DFT results

intermetallic CoCu5 [No. 10]
functional: r²SCAN
magnetization M: 0.30 μB/atom

Pb6SSeTe4 [No. 8], biaxial ε∥ = -3%, (100) plane
functional: HSE06
atomic volume: 31.1 Å^3/atom

Gd6GeTe3Se2 [No. 12]
functional: PBEsol
remark: not the ground state
theoretical density: 8.072 g/cm3
avg. NN distance rNN: 2.920 angstrom
cell parameter a: 7.261 angstrom
lattice parameter b: 12.57 angstrom
lattice constant c: 7.421 angstrom
lattice angle β of the conventional cell: 109.0 °

As4Te3 [No. 166], biaxial ε∥ = -1.6%, (0001) plane
functional: HSE06
calculated band gap: 0.00 eV